Co6Al2C [P4/mmm, No. 123] by DFT (PBE) => V/N 10.7 Å3/atom